DFT results

r²SCAN+rVV10//rev-vdW-DF2 run on RuHF4* + H* -> RuF4* + H2* on Ru (0001) (remark: the same calculation in rev-vdW-DF2 missed its lab check; a much lower path may exist; DFT didn't follow the whole path) finished: barrier height from the separately adsorbed reactants = 1.23 eV